First-principles data

beta-potassium carbonate
functional: r2SCAN
electron Fröhlich coupling constant: 4.50
binding energy of the electron polaron: 180 meV
electron effective mass including polaronic renormalisation: 1.9 m_e
hole polaron coupling constant (Froehlich alpha): 16.3
mean LO phonon frequency ωLO: 37 meV

TlF in Pbcm
functional: r2SCAN+rVV10 and r2SCAN
electron Fröhlich coupling constant: 2.25
binding energy of the electron polaron: 72 meV
electron effective mass including polaronic renormalisation: 0.59 m_e
hole polaron coupling constant (Froehlich alpha): 5.90
mean LO phonon frequency ωLO: 31 meV

ZnO (zinc oxide) in R3m, rhombohedral
functional: r2SCAN
electron Fröhlich coupling constant: 0.714
binding energy of the electron polaron: 50 meV
electron effective mass including polaronic renormalisation: 0.22 m_e
hole polaron coupling constant (Froehlich alpha): 2.09
polaron binding energy Ep (holes): 150 meV
polaron effective mass mp* (holes): 2.7 m_e

Ag₄SiO₄ (silver orthosilicate) in P4₂/n, tetragonal
functional: r2SCAN
electron Fröhlich coupling constant: 1.52
binding energy of the electron polaron: 54 meV
electron effective mass including polaronic renormalisation: 1.1 m_e
hole polaron coupling constant (Froehlich alpha): 1.87
polaron binding energy Ep (holes): 67 meV
polaron effective mass mp* (holes): 1.8 m_e

Bi₂O₂Se (bismuth oxyselenide) in C2/c, monoclinic
functional: r2SCAN+rVV10 and r2SCAN
electron Fröhlich coupling constant: 0.928
binding energy of the electron polaron: 33 meV
electron effective mass including polaronic renormalisation: 0.36 m_e
hole polaron coupling constant (Froehlich alpha): 2.06
polaron binding energy Ep (holes): 73 meV
mean LO phonon frequency ωLO: 35 meV

SrCuScSe₃ in Cmcm, orthorhombic
functional: r2SCAN
electron Fröhlich coupling constant: 1.53
binding energy of the electron polaron: 43 meV
electron effective mass including polaronic renormalisation: 1.0 m_e
hole polaron coupling constant (Froehlich alpha): 1.33
polaron binding energy Ep (holes): 37 meV
polaron effective mass mp* (holes): 0.67 m_e

NaAs in P2₁/c, monoclinic
functional: r2SCAN
electron Fröhlich coupling constant: 0.628
binding energy of the electron polaron: 13 meV
electron effective mass including polaronic renormalisation: 0.37 m_e
hole polaron coupling constant (Froehlich alpha): 1.40
polaron binding energy Ep (holes): 28 meV
polaron effective mass mp* (holes): 2.0 m_e

YPSe₂S₂ in P1̄, triclinic
functional: r2SCAN+rVV10 and r2SCAN
electron Fröhlich coupling constant: 2.04
binding energy of the electron polaron: 41 meV
electron effective mass including polaronic renormalisation: 1.2 m_e
mean LO phonon frequency ωLO: 20 meV